Relaxed structures from a DFT study of the etch step (*N)HfF3 + HF(g) + H2O(g) → *NH + HfF4(g) + H2O(g) (HF breaking the last Hf-N back bond, with H2O as the proton's relay; once the site has reacted with 2 HF; Hf in place of the reacting Si atom; the site also has a dative bond to *NH2) on β-Si3N4(0001) with 6.0 NH2 and 6.0 NH per nm²

They can include metastable forms, forms that only their symmetry keeps from distorting, and reference structures, such as a clean host or a free molecule. Many lattices were held, and may come from another functional. Learned potentials proposed many of the starting structures, and made any amorphous part.

A slab (4 F, 48 H, 1 Hf, 68 N, 1 O and 44 Si atoms), relaxed in r2SCAN+rVV10 with the first 60 atoms held:
166
Lattice="13.1581 0 0 -6.5791 11.3953 0 0 0 27.5" pbc="T T F"
H 10.907 0.976 6
H 6.859 1.361 6
H 1.971 1.461 6
H 4.328 4.775 6
H 0.28 5.159 6
H 8.55 5.26 6
H -2.251 8.573 6
H 6.859 8.958 6
H 1.971 9.058 6
H 4.546 1.866 6.36
H -0.657 2.727 6.36
H 9.269 3.005 6.359
H -2.033 5.664 6.36
H 5.922 6.525 6.36
H 2.689 6.803 6.359
H 4.546 9.463 6.36
H -0.657 10.323 6.36
H -3.89 10.602 6.359
N 8.772 0 7.197
Si 10.487 0.212 7.197
Si 7.731 1.379 7.197
Si 1.52 2.207 7.197
N -0.203 2.392 7.197
N 4.609 2.426 7.197
N 8.752 2.779 7.197
N 2.193 3.798 7.197
Si 3.908 4.011 7.197
Si 1.152 5.177 7.197
Si 8.099 6.006 7.197
N -1.97 6.225 7.197
N 6.376 6.191 7.197
N 2.173 6.577 7.197
N -4.386 7.597 7.197
Si -2.672 7.809 7.197
Si 7.731 8.975 7.197
Si 1.52 9.804 7.197
N -0.203 9.989 7.197
N 4.609 10.023 7.197
N -4.406 10.375 7.197
N 4.386 0 8.649
N 10.985 1.02 8.649
N 1.97 1.372 8.649
N 6.783 1.406 8.649
Si 5.059 1.591 8.649
Si -1.152 2.42 8.649
Si 9.251 3.586 8.649
N -2.193 3.799 8.649
N 4.406 4.818 8.649
N 0.203 5.205 8.649
N 8.549 5.171 8.649
Si -1.52 5.389 8.649
Si 5.427 6.218 8.649
Si 2.672 7.384 8.649
N 4.386 7.597 8.649
N -2.173 8.617 8.649
N 1.97 8.969 8.649
N 6.782 9.003 8.649
Si 5.059 9.188 8.649
Si -1.152 10.017 8.649
Si -3.908 11.183 8.649
N 8.776 0.006 10.11
Si 10.497 0.201 10.106
Si 7.742 1.389 10.083
Si 1.51 2.216 10.09
N -0.221 2.403 10.113
N 4.622 2.419 10.087
N 8.767 2.792 10.101
N 2.196 3.804 10.137
Si 3.918 4.001 10.107
Si 1.163 5.188 10.096
Si 8.086 6.003 10.102
N -1.953 6.213 10.102
N 6.361 6.18 10.095
N 2.178 6.593 10.099
N 8.774 7.589 10.115
Si -2.669 7.801 10.104
Si 7.734 8.972 10.099
Si 1.514 9.809 10.098
N -0.212 9.989 10.097
N 4.624 10.012 10.098
N -4.397 10.368 10.094
N 2.012 1.35 11.463
N 6.774 1.402 11.521
Si 5.053 1.57 11.535
N 1.986 8.993 11.542
N 6.794 8.985 11.549
Si -3.901 11.174 11.547
N 10.981 1.002 11.569
Si -1.163 2.405 11.573
Si 9.252 3.605 11.563
N 4.418 4.788 11.566
N 0.22 5.199 11.559
N 8.555 5.181 11.554
Si -1.5 5.395 11.567
Si 5.42 6.196 11.561
Si 2.672 7.42 11.553
N 4.39 7.589 11.65
N -2.186 8.607 11.562
Si 5.081 9.177 11.559
Si -1.154 10 11.56
N -2.189 11.38 11.625
N -2.177 3.8 11.691
H 2.247 2.012 12.203
Si 7.738 1.334 12.931
H 0.349 1.384 12.857
N 4.54 2.412 12.942
N 8.706 2.727 12.92
N 6.434 6.193 12.933
N -0.16 9.991 12.944
N 4.588 10.048 12.949
N -4.455 10.358 12.947
Si 10.445 0.194 13.032
Si 1.209 5.173 12.971
Si 8.122 6.007 13.021
N -2.004 6.252 12.968
N 2.149 6.591 12.959
Si -2.692 7.827 13.027
Si 7.714 8.966 13.026
Si 1.524 9.78 13.026
N -0.205 2.229 13.064
Si 3.916 4.025 13.05
N -4.391 7.606 13.132
N 2.162 11.379 13.089
N 2.235 3.857 13.255
H 4.016 1.788 13.555
H -2.549 5.629 13.576
H 2.929 6.516 13.617
H 6.069 6.82 13.649
H 4.176 9.417 13.64
H -0.976 1.918 13.714
H 9.247 2.874 13.767
H -0.717 9.694 13.753
H -4.316 10.899 13.796
H 5.961 2.077 14.283
H -0.766 5.199 14.344
N 6.785 1.484 14.45
N 4.427 4.894 14.443
N 0.222 4.988 14.447
N 8.732 5.233 14.436
N 6.748 8.877 14.444
N 10.898 1.002 14.47
N -2.129 8.62 14.465
N 2.109 9.049 14.458
H 5.409 5.051 14.616
H 6.062 9.593 14.631
F 2.27 1.272 14.7
H 1.849 8.101 14.677
H 6.491 0.59 14.839
Hf 1.2 2.913 14.845
H 8.452 4.321 14.78
H 10.195 1.488 15.029
H -2.801 9.156 14.996
H 11.608 0.628 15.084
H 7.531 1.939 15.148
H -1.562 8.058 15.086
H 0.571 5.571 15.205
H 8.873 5.859 15.218
H 3.923 4.658 15.292
H 7.22 8.579 15.286
H 2.08 9.666 15.269
F 8.68 2.351 15.78
F -0.28 2.327 15.966
F 2.209 3.811 16.236
H 8.535 0.797 16.411
O 1.678 11.259 16.576
H 1.676 11.167 17.532

A slab (3 F, 45 H, 1 Hf, 68 N and 44 Si atoms), relaxed in r2SCAN+rVV10 with the first 60 atoms held:
161
Lattice="13.1581 0 0 -6.5791 11.3953 0 0 0 27.5" pbc="T T F"
H 10.907 0.976 6
H 6.859 1.361 6
H 1.971 1.461 6
H 4.328 4.775 6
H 0.28 5.159 6
H 8.55 5.26 6
H -2.251 8.573 6
H 6.859 8.958 6
H 1.971 9.058 6
H 4.546 1.866 6.36
H -0.657 2.727 6.36
H 9.269 3.005 6.359
H -2.033 5.664 6.36
H 5.922 6.525 6.36
H 2.689 6.803 6.359
H 4.546 9.463 6.36
H -0.657 10.323 6.36
H -3.89 10.602 6.359
N 8.772 0 7.197
Si 10.487 0.212 7.197
Si 7.731 1.379 7.197
Si 1.52 2.207 7.197
N -0.203 2.392 7.197
N 4.609 2.426 7.197
N 8.752 2.779 7.197
N 2.193 3.798 7.197
Si 3.908 4.011 7.197
Si 1.152 5.177 7.197
Si 8.099 6.006 7.197
N -1.97 6.225 7.197
N 6.376 6.191 7.197
N 2.173 6.577 7.197
N -4.386 7.597 7.197
Si -2.672 7.809 7.197
Si 7.731 8.975 7.197
Si 1.52 9.804 7.197
N -0.203 9.989 7.197
N 4.609 10.023 7.197
N -4.406 10.375 7.197
N 4.386 0 8.649
N 10.985 1.02 8.649
N 1.97 1.372 8.649
N 6.783 1.406 8.649
Si 5.059 1.591 8.649
Si -1.152 2.42 8.649
Si 9.251 3.586 8.649
N -2.193 3.799 8.649
N 4.406 4.818 8.649
N 0.203 5.205 8.649
N 8.549 5.171 8.649
Si -1.52 5.389 8.649
Si 5.427 6.218 8.649
Si 2.672 7.384 8.649
N 4.386 7.597 8.649
N -2.173 8.617 8.649
N 1.97 8.969 8.649
N 6.782 9.003 8.649
Si 5.059 9.188 8.649
Si -1.152 10.017 8.649
Si -3.908 11.183 8.649
N 8.774 0.005 10.12
Si 10.492 0.2 10.104
Si 7.737 1.392 10.099
Si 1.515 2.219 10.089
N -0.218 2.402 10.11
N 4.626 2.417 10.09
N 8.77 2.791 10.098
N 2.198 3.807 10.136
Si 3.922 3.999 10.107
Si 1.163 5.189 10.096
Si 8.085 6.004 10.099
N -1.959 6.206 10.098
N 6.361 6.186 10.093
N 2.176 6.597 10.1
N 8.774 7.59 10.122
Si -2.667 7.796 10.103
Si 7.739 8.978 10.101
Si 1.505 9.811 10.097
N -0.219 9.987 10.094
N 4.623 10.013 10.096
N -4.395 10.374 10.093
N 2.01 1.355 11.458
N 6.788 1.425 11.545
N 1.956 8.986 11.548
N 10.983 0.998 11.573
Si 5.067 1.577 11.551
Si -1.163 2.401 11.56
Si 9.248 3.6 11.56
N 4.412 4.8 11.561
N 0.217 5.2 11.557
N 8.55 5.179 11.551
Si -1.505 5.39 11.562
Si 5.416 6.203 11.556
Si 2.668 7.422 11.553
N 4.387 7.597 11.645
N -2.168 8.592 11.556
N 6.801 8.999 11.553
Si 5.088 9.18 11.553
Si -1.162 9.994 11.559
Si -3.903 11.183 11.552
N -2.177 3.792 11.688
N -2.184 11.38 11.654
H 2.251 2.002 12.209
H 0.265 1.325 12.936
N 4.543 2.438 12.927
N 8.735 2.725 12.935
N 6.435 6.222 12.923
N -0.165 9.975 12.943
N 4.586 10.051 12.938
N -4.479 10.38 12.943
Si 10.437 0.19 13.026
Si 7.7 1.361 13.011
Si 3.918 4.03 13.044
Si 1.2 5.182 12.972
Si 8.123 6.025 13.006
N -2.023 6.242 12.952
N 2.149 6.593 12.96
Si -2.672 7.839 13.036
Si 7.722 8.974 13.031
Si 1.526 9.796 13.019
N -0.217 2.227 13.068
N 2.159 11.392 13.132
N -4.377 7.611 13.17
N 2.233 3.872 13.261
H 4.145 1.808 13.62
H -2.552 5.624 13.575
H 2.939 6.498 13.604
H 6.079 6.868 13.629
H 4.209 9.414 13.641
H -0.529 10.62 13.644
H -0.996 2.056 13.724
H 9.447 2.761 13.659
H -3.933 10.599 13.77
H -0.772 5.244 14.322
N 6.721 1.292 14.423
N 4.419 4.919 14.433
N 0.206 4.994 14.441
N 8.69 5.19 14.414
N -2.232 8.713 14.446
N 6.73 8.868 14.441
N 2.123 9.021 14.437
N 10.81 0.992 14.507
H 6.047 2.023 14.6
H 8.312 4.268 14.586
H 5.401 5.085 14.594
H 1.847 8.073 14.638
H -1.256 8.867 14.649
H 6.092 9.63 14.623
F 2.363 1.338 14.751
Hf 1.24 2.921 14.844
H 11.66 0.919 15.052
H 10.032 1.123 15.137
H 0.558 5.575 15.2
H 7.163 0.969 15.271
H 3.923 4.69 15.288
H 8.673 5.748 15.259
H -2.762 8.502 15.279
H 7.234 8.619 15.282
H 2.162 9.595 15.269
F -0.271 2.228 15.899
F 2.146 3.863 16.275

A slab (4 F, 48 H, 1 Hf, 68 N, 1 O and 44 Si atoms), relaxed in r2SCAN+rVV10 with the first 60 atoms held:
166
Lattice="13.1581 0 0 -6.5791 11.3953 0 0 0 27.5" pbc="T T F"
H 10.907 0.976 6
H 6.859 1.361 6
H 1.971 1.461 6
H 4.328 4.775 6
H 0.28 5.159 6
H 8.55 5.26 6
H -2.251 8.573 6
H 6.859 8.958 6
H 1.971 9.058 6
H 4.546 1.866 6.36
H -0.657 2.727 6.36
H 9.269 3.005 6.359
H -2.033 5.664 6.36
H 5.922 6.525 6.36
H 2.689 6.803 6.359
H 4.546 9.463 6.36
H -0.657 10.323 6.36
H -3.89 10.602 6.359
N 8.772 0 7.197
Si 10.487 0.212 7.197
Si 7.731 1.379 7.197
Si 1.52 2.207 7.197
N -0.203 2.392 7.197
N 4.609 2.426 7.197
N 8.752 2.779 7.197
N 2.193 3.798 7.197
Si 3.908 4.011 7.197
Si 1.152 5.177 7.197
Si 8.099 6.006 7.197
N -1.97 6.225 7.197
N 6.376 6.191 7.197
N 2.173 6.577 7.197
N -4.386 7.597 7.197
Si -2.672 7.809 7.197
Si 7.731 8.975 7.197
Si 1.52 9.804 7.197
N -0.203 9.989 7.197
N 4.609 10.023 7.197
N -4.406 10.375 7.197
N 4.386 0 8.649
N 10.985 1.02 8.649
N 1.97 1.372 8.649
N 6.783 1.406 8.649
Si 5.059 1.591 8.649
Si -1.152 2.42 8.649
Si 9.251 3.586 8.649
N -2.193 3.799 8.649
N 4.406 4.818 8.649
N 0.203 5.205 8.649
N 8.549 5.171 8.649
Si -1.52 5.389 8.649
Si 5.427 6.218 8.649
Si 2.672 7.384 8.649
N 4.386 7.597 8.649
N -2.173 8.617 8.649
N 1.97 8.969 8.649
N 6.782 9.003 8.649
Si 5.059 9.188 8.649
Si -1.152 10.017 8.649
Si -3.908 11.183 8.649
N 8.776 0.003 10.12
Si 10.493 0.2 10.105
Si 7.739 1.391 10.099
Si 1.514 2.218 10.089
N -0.219 2.399 10.11
N 4.627 2.417 10.091
N 8.771 2.789 10.097
N 2.197 3.804 10.134
Si 3.922 3.999 10.111
Si 1.162 5.186 10.096
Si 8.086 6.004 10.101
N -1.958 6.206 10.097
N 6.36 6.191 10.099
N 2.173 6.595 10.098
N -4.385 7.594 10.121
Si -2.664 7.795 10.105
Si 7.742 8.98 10.092
Si 1.506 9.81 10.097
N -0.217 9.985 10.094
N 4.621 10.011 10.097
N -4.395 10.376 10.091
N 2.002 1.349 11.462
N 6.793 1.417 11.544
N 8.559 5.183 11.544
N 1.956 8.984 11.549
Si -3.889 11.19 11.543
N 10.994 0.987 11.578
Si 5.074 1.58 11.551
Si -1.164 2.402 11.56
Si 9.246 3.602 11.559
N 4.406 4.799 11.567
N 0.216 5.193 11.555
Si -1.506 5.386 11.562
Si 5.416 6.197 11.566
Si 2.662 7.414 11.554
N 4.382 7.593 11.644
N -2.163 8.587 11.558
N 6.796 9.015 11.554
Si 5.073 9.174 11.551
Si -1.158 9.989 11.56
N -2.175 11.381 11.647
N -2.179 3.789 11.682
H 2.248 1.997 12.212
H 0.263 1.339 12.947
N 4.552 2.437 12.927
N 8.732 2.722 12.927
N 6.444 6.216 12.919
N -4.424 10.364 12.938
Si 10.434 0.191 13.031
Si 7.701 1.36 13.012
Si 1.197 5.171 12.973
Si 8.127 6.004 13.019
N -2.015 6.234 12.955
N 2.146 6.585 12.96
Si -2.658 7.828 13.042
Si 7.784 8.962 12.966
Si 1.517 9.791 13.021
N -0.173 9.965 12.952
N 4.573 10.029 12.957
N -0.223 2.239 13.069
Si 3.921 4.025 13.058
N -4.372 7.599 13.142
N 2.158 11.385 13.13
N 2.231 3.862 13.257
H 4.173 1.808 13.631
H -2.556 5.62 13.576
H 2.94 6.483 13.601
H 4.073 9.398 13.594
H -1.002 2.075 13.725
H 9.409 2.805 13.679
H -3.757 10.443 13.703
H -0.537 10.608 13.655
H 6.025 6.543 13.79
H -0.779 5.23 14.316
H 5.991 9.719 14.263
N 6.725 1.287 14.426
N 0.2 4.985 14.441
N 8.736 5.195 14.409
N 2.142 9.015 14.426
N 10.804 0.988 14.511
N 4.386 4.899 14.458
N -2.289 8.701 14.47
N 6.806 9.126 14.473
H 6.073 2.034 14.618
H 8.319 4.306 14.644
H 1.882 8.061 14.625
F 2.374 1.347 14.746
H 5.326 5.123 14.746
H -1.324 8.864 14.714
Hf 1.243 2.921 14.851
H 6.476 8.148 14.99
H 11.658 0.957 15.054
H 10.023 1.088 15.144
H 0.544 5.571 15.2
H 8.776 5.8 15.229
H 7.387 9.6 15.165
H 7.167 0.949 15.269
H 3.791 4.771 15.268
H -2.841 8.397 15.269
H 2.187 9.58 15.263
F 6.257 7.04 15.617
F -0.242 2.138 15.886
F 2.103 3.885 16.289
H 7.7 7.257 16.288
O 8.647 7.472 16.506
H 8.711 7.396 17.461

A slab (3 F, 45 H, 1 Hf, 68 N and 44 Si atoms), relaxed in r2SCAN+rVV10 with the first 60 atoms held:
161
Lattice="13.1581 0 0 -6.5791 11.3953 0 0 0 27.5" pbc="T T F"
H 10.907 0.976 6
H 6.859 1.361 6
H 1.971 1.461 6
H 4.328 4.775 6
H 0.28 5.159 6
H 8.55 5.26 6
H -2.251 8.573 6
H 6.859 8.958 6
H 1.971 9.058 6
H 4.546 1.866 6.36
H -0.657 2.727 6.36
H 9.269 3.005 6.359
H -2.033 5.664 6.36
H 5.922 6.525 6.36
H 2.689 6.803 6.359
H 4.546 9.463 6.36
H -0.657 10.323 6.36
H -3.89 10.602 6.359
N 8.772 0 7.197
Si 10.487 0.212 7.197
Si 7.731 1.379 7.197
Si 1.52 2.207 7.197
N -0.203 2.392 7.197
N 4.609 2.426 7.197
N 8.752 2.779 7.197
N 2.193 3.798 7.197
Si 3.908 4.011 7.197
Si 1.152 5.177 7.197
Si 8.099 6.006 7.197
N -1.97 6.225 7.197
N 6.376 6.191 7.197
N 2.173 6.577 7.197
N -4.386 7.597 7.197
Si -2.672 7.809 7.197
Si 7.731 8.975 7.197
Si 1.52 9.804 7.197
N -0.203 9.989 7.197
N 4.609 10.023 7.197
N -4.406 10.375 7.197
N 4.386 0 8.649
N 10.985 1.02 8.649
N 1.97 1.372 8.649
N 6.783 1.406 8.649
Si 5.059 1.591 8.649
Si -1.152 2.42 8.649
Si 9.251 3.586 8.649
N -2.193 3.799 8.649
N 4.406 4.818 8.649
N 0.203 5.205 8.649
N 8.549 5.171 8.649
Si -1.52 5.389 8.649
Si 5.427 6.218 8.649
Si 2.672 7.384 8.649
N 4.386 7.597 8.649
N -2.173 8.617 8.649
N 1.97 8.969 8.649
N 6.782 9.003 8.649
Si 5.059 9.188 8.649
Si -1.152 10.017 8.649
Si -3.908 11.183 8.649
N 8.774 0.005 10.121
Si 10.493 0.2 10.105
Si 7.737 1.392 10.1
Si 1.515 2.219 10.089
N -0.218 2.402 10.109
N 4.625 2.416 10.091
N 8.769 2.792 10.098
N 2.197 3.807 10.136
Si 3.921 3.998 10.107
Si 1.163 5.189 10.096
Si 8.085 6.004 10.099
N -1.959 6.206 10.097
N 6.361 6.185 10.093
N 2.175 6.597 10.099
N 8.774 7.59 10.123
Si -2.666 7.795 10.103
Si 7.74 8.978 10.101
Si 1.505 9.812 10.097
N -0.218 9.987 10.094
N 4.622 10.013 10.096
N -4.394 10.374 10.093
N 2.007 1.353 11.459
N 6.788 1.424 11.546
N 1.957 8.987 11.548
N 10.985 0.998 11.574
Si 5.066 1.577 11.551
Si -1.163 2.401 11.559
Si 9.247 3.6 11.56
N 4.411 4.8 11.561
N 0.216 5.2 11.557
N 8.549 5.178 11.551
Si -1.506 5.389 11.561
Si 5.416 6.203 11.556
Si 2.669 7.422 11.553
N 4.387 7.597 11.645
N -2.166 8.59 11.556
N 6.802 8.998 11.553
Si 5.088 9.18 11.554
Si -1.161 9.993 11.56
Si -3.903 11.182 11.552
N -2.178 3.791 11.687
N -2.183 11.379 11.654
H 2.244 1.999 12.211
N 4.54 2.438 12.927
N 8.735 2.724 12.934
N 6.434 6.222 12.923
N -0.164 9.975 12.944
N 4.588 10.052 12.938
N -4.473 10.375 12.942
Si 10.439 0.191 13.027
H 0.256 1.328 12.951
Si 7.7 1.361 13.011
Si 3.916 4.03 13.044
Si 1.199 5.184 12.972
Si 8.122 6.024 13.007
N -2.025 6.239 12.951
N 2.15 6.594 12.96
Si -2.672 7.836 13.034
Si 7.724 8.972 13.029
Si 1.527 9.796 13.019
N -0.221 2.235 13.07
N 2.16 11.392 13.134
N -4.377 7.609 13.17
N 2.23 3.873 13.262
H 4.141 1.808 13.62
H -2.556 5.621 13.573
H 2.939 6.498 13.604
H 6.078 6.868 13.629
H 4.218 9.416 13.646
H -0.527 10.621 13.643
H -1.003 2.076 13.724
H 9.45 2.753 13.656
H -3.909 10.574 13.764
H -0.773 5.251 14.322
N 6.719 1.291 14.422
N 4.418 4.919 14.433
N 0.206 5.003 14.443
N 8.688 5.187 14.414
N -2.231 8.709 14.446
N 6.733 8.868 14.44
N 2.127 9.019 14.436
N 10.804 0.998 14.508
H 6.045 2.023 14.596
H 8.316 4.262 14.581
H 5.4 5.087 14.591
H 1.85 8.07 14.635
H -1.254 8.866 14.642
H 6.11 9.641 14.629
F 2.355 1.344 14.755
Hf 1.238 2.93 14.849
H 11.657 0.947 15.05
H 10.024 1.096 15.142
H 0.557 5.588 15.2
H 7.157 0.968 15.273
H 3.922 4.694 15.289
H 8.666 5.742 15.26
H -2.75 8.477 15.281
H 7.243 8.613 15.277
H 2.16 9.591 15.269
F -0.278 2.242 15.901
F 2.146 3.873 16.276

A slab (4 F, 48 H, 1 Hf, 68 N, 1 O and 44 Si atoms), relaxed in r2SCAN+rVV10 with the first 60 atoms held:
166
Lattice="13.1581 0 0 -6.5791 11.3953 0 0 0 27.5" pbc="T T F"
H 10.907 0.976 6
H 6.859 1.361 6
H 1.971 1.461 6
H 4.328 4.775 6
H 0.28 5.159 6
H 8.55 5.26 6
H -2.251 8.573 6
H 6.859 8.958 6
H 1.971 9.058 6
H 4.546 1.866 6.36
H -0.657 2.727 6.36
H 9.269 3.005 6.359
H -2.033 5.664 6.36
H 5.922 6.525 6.36
H 2.689 6.803 6.359
H 4.546 9.463 6.36
H -0.657 10.323 6.36
H -3.89 10.602 6.359
N 8.772 0 7.197
Si 10.487 0.212 7.197
Si 7.731 1.379 7.197
Si 1.52 2.207 7.197
N -0.203 2.392 7.197
N 4.609 2.426 7.197
N 8.752 2.779 7.197
N 2.193 3.798 7.197
Si 3.908 4.011 7.197
Si 1.152 5.177 7.197
Si 8.099 6.006 7.197
N -1.97 6.225 7.197
N 6.376 6.191 7.197
N 2.173 6.577 7.197
N -4.386 7.597 7.197
Si -2.672 7.809 7.197
Si 7.731 8.975 7.197
Si 1.52 9.804 7.197
N -0.203 9.989 7.197
N 4.609 10.023 7.197
N -4.406 10.375 7.197
N 4.386 0 8.649
N 10.985 1.02 8.649
N 1.97 1.372 8.649
N 6.783 1.406 8.649
Si 5.059 1.591 8.649
Si -1.152 2.42 8.649
Si 9.251 3.586 8.649
N -2.193 3.799 8.649
N 4.406 4.818 8.649
N 0.203 5.205 8.649
N 8.549 5.171 8.649
Si -1.52 5.389 8.649
Si 5.427 6.218 8.649
Si 2.672 7.384 8.649
N 4.386 7.597 8.649
N -2.173 8.617 8.649
N 1.97 8.969 8.649
N 6.782 9.003 8.649
Si 5.059 9.188 8.649
Si -1.152 10.017 8.649
Si -3.908 11.183 8.649
N 8.775 0.004 10.115
Si 10.495 0.201 10.107
Si 7.74 1.39 10.094
Si 1.512 2.219 10.089
N -0.219 2.397 10.112
N 4.626 2.418 10.089
N 8.768 2.792 10.097
N 2.197 3.806 10.134
Si 3.92 4 10.108
Si 1.165 5.191 10.094
Si 8.084 6.003 10.102
N -1.955 6.211 10.095
N 6.359 6.182 10.095
N 2.176 6.599 10.101
N 8.773 7.59 10.121
Si -2.67 7.796 10.099
Si 7.736 8.976 10.101
Si 1.508 9.811 10.098
N -0.218 9.985 10.096
N 4.622 10.011 10.098
N -4.396 10.372 10.095
N 2.017 1.359 11.46
N 6.787 1.415 11.539
Si 5.067 1.578 11.544
Si -3.902 11.184 11.549
N 10.979 0.996 11.575
Si -1.162 2.397 11.57
Si 9.259 3.606 11.553
N 4.406 4.797 11.565
N 0.221 5.205 11.554
N 8.555 5.182 11.553
Si -1.5 5.385 11.553
Si 5.415 6.199 11.56
Si 2.667 7.424 11.557
N 4.386 7.595 11.648
N -2.176 8.598 11.557
N 1.951 8.989 11.553
N 6.797 8.987 11.553
Si 5.084 9.18 11.558
Si -1.163 9.997 11.556
N -2.185 11.381 11.647
N -2.171 3.793 11.672
H 2.276 2.015 12.199
H 0.355 1.386 12.871
N 4.539 2.435 12.924
N 8.744 2.733 12.916
N -2.026 6.231 12.94
N 6.435 6.203 12.927
N -0.174 9.972 12.947
N 4.577 10.049 12.942
N -4.485 10.376 12.937
Si 10.433 0.194 13.04
Si 7.725 1.374 12.987
Si 1.201 5.185 12.971
Si 8.122 6.009 13.021
N 2.149 6.597 12.965
Si -2.683 7.818 13.014
Si 7.715 8.968 13.032
Si 1.521 9.798 13.027
N -0.207 2.23 13.067
Si 3.907 4.028 13.05
N 2.148 11.394 13.119
N -4.382 7.608 13.163
N 2.224 3.868 13.264
H 4.182 1.796 13.63
H -2.563 5.612 13.558
H 2.938 6.502 13.611
H 6.071 6.833 13.643
H 4.194 9.411 13.641
H -0.972 1.927 13.714
H 9.319 2.889 13.737
H -0.625 10.46 13.716
H -4.136 10.767 13.805
H -0.782 5.235 14.321
H 6.179 2.342 14.384
N 4.418 4.902 14.442
N 0.203 5.014 14.44
N 8.722 5.23 14.437
N 6.734 8.865 14.441
N 2.113 9.04 14.45
N 10.887 0.961 14.5
N 6.857 1.586 14.495
N -2.174 8.605 14.488
H 5.4 5.064 14.612
H -1.172 8.54 14.645
H 6.075 9.604 14.637
H 1.865 8.088 14.665
F 2.283 1.314 14.811
H 8.447 4.31 14.758
H 6.32 0.809 14.884
Hf 1.188 2.95 14.86
H -2.213 10.339 15.015
H 11.668 0.668 15.068
H 10.206 1.442 15.083
H 0.544 5.604 15.197
H 8.817 5.844 15.235
H 3.914 4.68 15.294
H -2.647 8.184 15.283
H 7.204 8.558 15.282
H 2.171 9.626 15.273
O -1.933 11.238 15.316
H 3.837 0.367 15.394
H 7.872 2.067 15.357
F 8.701 2.503 15.84
F -0.314 2.349 15.944
F 2.16 3.88 16.252

A slab (3 F, 45 H, 1 Hf, 68 N and 44 Si atoms), relaxed in r2SCAN+rVV10 with the first 60 atoms held:
161
Lattice="13.1581 0 0 -6.5791 11.3953 0 0 0 27.5" pbc="T T F"
H 10.907 0.976 6
H 6.859 1.361 6
H 1.971 1.461 6
H 4.328 4.775 6
H 0.28 5.159 6
H 8.55 5.26 6
H -2.251 8.573 6
H 6.859 8.958 6
H 1.971 9.058 6
H 4.546 1.866 6.36
H -0.657 2.727 6.36
H 9.269 3.005 6.359
H -2.033 5.664 6.36
H 5.922 6.525 6.36
H 2.689 6.803 6.359
H 4.546 9.463 6.36
H -0.657 10.323 6.36
H -3.89 10.602 6.359
N 8.772 0 7.197
Si 10.487 0.212 7.197
Si 7.731 1.379 7.197
Si 1.52 2.207 7.197
N -0.203 2.392 7.197
N 4.609 2.426 7.197
N 8.752 2.779 7.197
N 2.193 3.798 7.197
Si 3.908 4.011 7.197
Si 1.152 5.177 7.197
Si 8.099 6.006 7.197
N -1.97 6.225 7.197
N 6.376 6.191 7.197
N 2.173 6.577 7.197
N -4.386 7.597 7.197
Si -2.672 7.809 7.197
Si 7.731 8.975 7.197
Si 1.52 9.804 7.197
N -0.203 9.989 7.197
N 4.609 10.023 7.197
N -4.406 10.375 7.197
N 4.386 0 8.649
N 10.985 1.02 8.649
N 1.97 1.372 8.649
N 6.783 1.406 8.649
Si 5.059 1.591 8.649
Si -1.152 2.42 8.649
Si 9.251 3.586 8.649
N -2.193 3.799 8.649
N 4.406 4.818 8.649
N 0.203 5.205 8.649
N 8.549 5.171 8.649
Si -1.52 5.389 8.649
Si 5.427 6.218 8.649
Si 2.672 7.384 8.649
N 4.386 7.597 8.649
N -2.173 8.617 8.649
N 1.97 8.969 8.649
N 6.782 9.003 8.649
Si 5.059 9.188 8.649
Si -1.152 10.017 8.649
Si -3.908 11.183 8.649
N 8.774 0.005 10.12
Si 10.493 0.2 10.105
Si 7.737 1.392 10.1
Si 1.515 2.219 10.089
N -0.218 2.402 10.11
N 4.625 2.416 10.09
N 8.769 2.792 10.098
N 2.197 3.807 10.136
Si 3.922 3.998 10.107
Si 1.163 5.189 10.096
Si 8.085 6.004 10.099
N -1.958 6.206 10.097
N 6.361 6.185 10.093
N 2.175 6.597 10.1
N 8.774 7.59 10.123
Si -2.666 7.796 10.103
Si 7.739 8.978 10.101
Si 1.505 9.812 10.097
N -0.219 9.987 10.095
N 4.623 10.012 10.096
N -4.394 10.374 10.093
N 2.008 1.354 11.459
N 6.787 1.425 11.546
N 1.958 8.987 11.547
N 10.985 0.998 11.573
Si 5.066 1.577 11.551
Si -1.163 2.402 11.56
Si 9.248 3.6 11.56
N 4.412 4.8 11.561
N 0.217 5.199 11.557
N 8.55 5.179 11.551
Si -1.506 5.39 11.561
Si 5.416 6.203 11.556
Si 2.669 7.422 11.553
N 4.387 7.597 11.645
N -2.168 8.591 11.556
N 6.801 8.998 11.553
Si 5.088 9.18 11.553
Si -1.161 9.993 11.56
Si -3.904 11.183 11.553
N -2.178 3.792 11.687
N -2.184 11.379 11.655
H 2.248 2.001 12.21
H 0.261 1.329 12.943
N 4.54 2.438 12.928
N 8.733 2.725 12.933
N 6.435 6.221 12.923
N -0.164 9.972 12.943
N 4.586 10.051 12.938
N -4.479 10.379 12.943
Si 10.438 0.191 13.026
Si 7.699 1.361 13.012
Si 3.917 4.03 13.044
Si 1.199 5.184 12.972
Si 8.123 6.025 13.007
N -2.024 6.241 12.951
N 2.148 6.595 12.96
Si -2.672 7.838 13.035
Si 7.722 8.973 13.031
Si 1.527 9.797 13.019
N -0.219 2.233 13.069
N 2.159 11.393 13.134
N -4.377 7.611 13.17
N 2.231 3.873 13.261
H 4.136 1.808 13.617
H -2.552 5.623 13.575
H 2.937 6.501 13.606
H 6.08 6.868 13.628
H 4.209 9.414 13.641
H -0.532 10.61 13.648
H -0.999 2.067 13.723
H 9.442 2.765 13.66
H -3.927 10.591 13.769
H -0.773 5.248 14.321
N 6.72 1.292 14.424
N 4.419 4.919 14.433
N 0.206 5 14.443
N 8.69 5.187 14.413
N -2.23 8.709 14.446
N 6.729 8.866 14.439
N 2.124 9.023 14.438
N 10.809 0.994 14.508
H 6.037 2.017 14.596
H 8.31 4.266 14.583
H 5.401 5.087 14.593
H 1.846 8.077 14.645
H 6.092 9.63 14.623
H -1.254 8.86 14.653
F 2.364 1.345 14.754
Hf 1.239 2.927 14.847
H 11.661 0.931 15.051
H 10.029 1.108 15.141
H 0.557 5.583 15.2
H 7.16 0.973 15.275
H 3.922 4.692 15.288
H 8.676 5.743 15.259
H -2.765 8.506 15.278
H 7.231 8.614 15.281
H 2.171 9.599 15.267
F -0.271 2.231 15.901
F 2.144 3.871 16.275
